Simulation summary

compound & symmetry & case & functional & remark & computed E$_{gap}$ [eV] & experimental value \\
\hline
CrSi & P2$_{1}$3 & - & BEEF-vdW & - & 0.00 & band gap = 0 eV (metallic, no gap) \\
BaBi$_{2}$ & P2$_{1}$/m & - & DFT (LDA) & - & 0.00 & - \\
SnGe2Si2 & Imm2 & - & MS0 & - & 0.49 & - \\
Pb$_{2}$GeMgTe$_{4}$ & Cmmm & - & DFT-r2SCAN & doubtful: the gap is so narrow that the bands may be crossed or inverted & 0.11 & - \\
francium potassium scandium chloride Fr₂KScCl₆ & #225 & using the Fr₂KAlCl₆ cell parameters & DFT (LDA) & - & 3.96 & - \\
ZnGaAsS & R3m & - & MS0 & - & 1.35 & - \\
Hf4Co2NiIr & Pmm2 & - & GAM & - & 0.00 & - \\
hexagonal WSi$_{2}$ & - & -1.6% uniaxial deformation along [1$\bar{1}$00] & DFT-r2SCAN & - & 0.16 & WSi2 (hexagonal, P6222): band gap = 0.4 eV (film, thermal gap from intrinsic region above 800 K, metastable phase, sheet resistivity vs temperature) \\
Co$_{5}$GaC$_{2}$ & Immm & - & DFT-HSE06 & - & 0.00 & - \\
In$_{4}$SnSb$_{2}$Se & Fmm2 & - & DFT-PBEsol & - & 0.00 & - \\
IrNi5 & P-62m & at 4 GPa & DFT-HSE06 & - & 0.00 & - \\
C$_{6}$Al$_{2}$Cl$_{10}$N$_{2}$S$_{4}$ & P$\bar{1}$ & pressure: 1.5 GPa & DFT (LDA) & - & 0.86 & - \\
MgLaYO$_{4}$ & Aem2 & - & PBE0@PBE & - & 6.51 & - \\
Ga$_{3}$AlN$_{4}$ & P3m1 & +1.6% uniaxial deformation along [0001] & HSE06@PBE & - & 3.42 & Al0.25Ga0.75N (alloy): optical gap = 4.2 eV (film, nanostructure, 10 K, approximate absorption edge, waveguide layer in GaN quantum dot heterostructure, photoluminescence excitation) \\
EuNiSnGe$_{2}$ & I4mm & at the lattice parameters of CaNiSnGe$_{2}$ & PBEsol+SOC & - & 0.00 & - \\
Rb$_{3}$Cl$_{2}$Br & P$\bar{3}$m1 & at the lattice parameters of K$_{3}$Cl$_{2}$Br & GW (G₀W₀@PBE) & - & 7.56 & - \\
Cu$_{2}$ZnSiSSe$_{3}$ & Cc & - & B3LYP & - & 1.97 & - \\
KNaBa$_{2}$Br$_{6}$ & R3 & - & BLYP & - & 4.85 & - \\
Cs$_{2}$GeClBr$_{3}$ & Immm & - & DFT-HSE06 & - & 1.95 & - \\
PtRhNiAl$_{3}$ & P4mm & +2.4% uniaxial deformation along [110] & BLYP & - & 0.00 & - \\
Ti$_{6}$PdSn & P$\bar{3}$ & - & DFT-r2SCAN & - & 0.00 & - \\
Pb$_{2}$CdZnO$_{2}$S$_{2}$ & P3m1 & - & HSEsol & - & 2.75 & - \\
scheelite-type RbReO$_{4}$ & - & (100)-plane biaxial strain: +3%, cell clamped out of plane & DFT-PBEsol & - & 4.34 & - \\
C$_{4}$H$_{4}$N$_{8}$O$_{2}$ & P2$_{1}$/c & - & N12-SX & - & 3.35 & - \\
Ge$_{6}$Si$_{5}$C$_{5}$ & Cm & pressure: 4 GPa & DFT-PBEsol & - & 0.00 & - \\
Hg4Zn3Te7 & R3m & R3m order with 14% unlike pairs & DFT-HSE06 & - & 0.42 & - \\
SrLiAs & P63/mmc & - & DFT-HSE06 & - & 1.91 & - \\
NaLiCa$_{2}$Br$_{6}$ & R3 & at the lattice parameters of NaLiCa$_{2}$Cl$_{6}$ & DFT-PBEsol & - & 4.82 & - \\
C6F15P & R-3 & at 4.5 GPa & r2SCAN+D3(BJ) & - & 5.06 & - \\
FeIr$_{2}$Zn & R$\bar{3}$m & parallel spins & DFT-HSE06 & - & 0.00 & - \\
MgHg$_{4}$Zn$_{3}$Te$_{8}$ & P3m1 & - & GW (G₀W₀@r2SCAN) & - & 0.88 & - \\
C$_{3}$Te$_{2}$ & Cmce & - & PBEsol+D3(BJ) & - & 0.58 & - \\